DFT results

| compound | symmetry | case | functional | result |
|---|---|---|---|---|
| Mn2VO6 | P42/mnm | at 300 K | r²SCAN+U | cubic forces at classical thermal displacements percent of harmonic 13; four phonon percent of heat carrying phonons scattering 4; tunnelling percent of conductivity 2 |
| SrAgSe$_{2}$O$_{6}$ | C2/c | at T = 300 K | r²SCAN | frequency below which heat is carried (50%) 42 cm-1; frequency below which heat is carried (90%) 125 cm-1 |